When InAlPSb in R3m (+4.5% biaxial strain in the (0001) plane) is calculated with DFT (PBE), the strain-induced change in total energy is 32.60 meV/atom and the mean biaxial stress (tension positive) is 4.021 GPa.

When 27R-silicon carbide (+3% strain applied along the [0001] axis) is calculated with DFT (PBEsol), the strain-induced change in total energy is 14.88 meV/atom and the uniaxial stress (+ tensile, − compressive) is 15.12 GPa.